C₆H₂₂Cl₄N₂Sn (P1̄) by DSH → computed bandgap 7.70 eV
CsGe₂KP₂ (P3m1) by SCAN0 → computed bandgap 1.78 eV
potassium tantalum aluminum oxide K₂TaAlO₆ (I4/mmm) by PBEsol+SOC → computed bandgap 0.00 eV
Ni₄AgPdSn₈ intermetallic (C2/m), -3% biaxial strain in the (001) plane, other dimensions held by r2SCAN → computed bandgap 0.00 eV